Relaxed structures from a DFT study of the reaction Cl* + H* → HCl(g) (recombinative desorption) at neighbouring atoms of two dimers in one row (Ge-Cl and Sn-H) on otherwise H-covered Ge(001)-2×1

They can include metastable forms and reference structures, such as a clean host or a free molecule. Learned potentials proposed many of the starting structures, and made any amorphous part.

A slab (ClGe111H47Sn), relaxed in r2SCAN+rVV10 with the first 64 atoms held:
160
Lattice="16.001 0 0 0 16.001 0 0 0 25" pbc="T T F"
H 2 0.829 6
H 6 0.829 6
H 10.001 0.829 6
H 14.001 0.829 6
H 2 3.171 6
H 6 3.171 6
H 10.001 3.171 6
H 14.001 3.171 6
H 2 4.829 6
H 6 4.829 6
H 10.001 4.829 6
H 14.001 4.829 6
H 2 7.171 6
H 6 7.171 6
H 10.001 7.171 6
H 14.001 7.171 6
H 2 8.83 6
H 6 8.83 6
H 10.001 8.83 6
H 14.001 8.83 6
H 2 11.172 6
H 6 11.172 6
H 10.001 11.172 6
H 14.001 11.172 6
H 2 12.83 6
H 6 12.83 6
H 10.001 12.83 6
H 14.001 12.83 6
H 2 15.172 6
H 6 15.172 6
H 10.001 15.172 6
H 14.001 15.172 6
Ge 2 2 7
Ge 6 2 7
Ge 10.001 2 7
Ge 14.001 2 7
Ge 2 6 7
Ge 6 6 7
Ge 10.001 6 7
Ge 14.001 6 7
Ge 2 10.001 7
Ge 6 10.001 7
Ge 10.001 10.001 7
Ge 14.001 10.001 7
Ge 2 14.001 7
Ge 6 14.001 7
Ge 10.001 14.001 7
Ge 14.001 14.001 7
Ge 0 2 8.414
Ge 4 2 8.414
Ge 8.001 2 8.414
Ge 12.001 2 8.414
Ge 0 6 8.414
Ge 4 6 8.414
Ge 8.001 6 8.414
Ge 12.001 6 8.414
Ge 0 10.001 8.414
Ge 4 10.001 8.414
Ge 8.001 10.001 8.414
Ge 12.001 10.001 8.414
Ge 0 14.001 8.414
Ge 4 14.001 8.414
Ge 8.001 14.001 8.414
Ge 12.001 14.001 8.414
Ge 4.03 0.002 9.82
Ge 7.974 -0.001 9.826
Ge 12.03 -0.001 9.824
Ge 15.971 0.001 9.82
Ge 4.029 3.999 9.819
Ge 7.969 4.001 9.821
Ge 12.036 4 9.819
Ge 15.971 4 9.821
Ge 4.028 7.998 9.819
Ge 7.973 8.002 9.825
Ge 12.032 8.001 9.824
Ge 15.971 8 9.82
Ge 4.031 12.002 9.823
Ge 7.968 12.001 9.825
Ge 12.028 12.001 9.828
Ge 15.968 12.001 9.822
Ge 2 0.001 11.148
Ge 2 4 11.149
Ge 10.005 4 11.141
Ge 2 8 11.149
Ge 1.998 12.001 11.149
Ge 10.004 8.011 11.16
Ge 9.995 12.002 11.162
Ge 10.003 15.991 11.162
Ge 5.997 0.006 11.313
Ge 14.003 0.003 11.315
Ge 5.995 3.996 11.313
Ge 14.004 3.999 11.317
Ge 5.996 7.994 11.311
Ge 14.005 7.997 11.316
Ge 6 12.005 11.323
Ge 14.001 12.002 11.321
Ge 2.001 2 12.512
Ge 10.005 2.004 12.508
Ge 2.002 6 12.513
Ge 10.008 5.999 12.509
Ge 1.999 10 12.511
Ge 9.999 10.009 12.54
Ge 1.998 14.002 12.511
Ge 9.994 13.993 12.541
Ge 5.999 2.003 12.781
Ge 14.004 2.001 12.78
Ge 5.989 5.994 12.773
Ge 14.008 5.997 12.779
Ge 5.979 9.991 12.768
Ge 14.009 9.996 12.776
Ge 5.99 14.014 12.778
Ge 14.004 14.008 12.778
Ge 0.12 2.001 14.071
Ge 3.882 2.001 14.073
Ge 8.122 2.021 14.064
Ge 11.886 2.002 14.068
Ge 8.108 5.949 14.053
Ge 0.121 6 14.072
Ge 3.88 6 14.075
Ge 11.893 5.992 14.069
Ge 0.12 9.999 14.072
Ge 3.876 9.997 14.074
Ge 8.078 9.962 14.067
Ge 11.905 10.005 14.082
Ge 0.117 14.002 14.071
Ge 3.878 14.003 14.071
Ge 11.897 14.002 14.082
Ge 8.091 14.062 14.081
Ge 0.752 0.001 15.333
Ge 3.247 0.001 15.334
Ge 8.753 0.043 15.33
Ge 11.25 0.007 15.334
Ge 0.753 4 15.333
Ge 3.249 3.999 15.336
Ge 8.761 3.993 15.344
Ge 11.254 3.998 15.338
Ge 0.755 8 15.333
Ge 3.251 7.999 15.34
Ge 8.774 7.955 15.26
Ge 11.278 7.994 15.331
Ge 0.752 12.001 15.33
Ge 3.249 12.001 15.332
Ge 11.394 12.002 15.398
Sn 8.732 12.002 15.56
H 0.214 0.001 16.774
H 3.784 0 16.775
H 8.216 0.037 16.771
H 11.781 0.016 16.778
H 0.216 3.999 16.774
H 3.785 4 16.777
H 8.211 4 16.777
H 11.793 4 16.778
H 0.214 7.999 16.773
H 3.788 8.001 16.779
H 11.749 7.985 16.794
H 0.217 12 16.772
H 3.786 12.002 16.773
H 12.085 12.001 16.771
H 8.111 12.01 17.161
Cl 7.998 7.975 17.313
